{"formula": "rhombohedral Sr2LaNbO6", "sg": "R-3", "xc": "MACE-MPA-0+D3(BJ) (machine-learned potential)", "formation energy [eV per atom]": -3.2}